Calculated properties

compound	space group	theory	average volume per atom [A^3/atom]
Pt3Cu2	C2/m	EAM (force field)	14
Y4Al2O	I4/mmm	MACE-MPA-0 (machine-learned potential)	24
NiCuSn2	P-3m1	r²SCAN+rVV10	17
LaCrCl3F3	Fmm2	r²SCAN+rVV10	25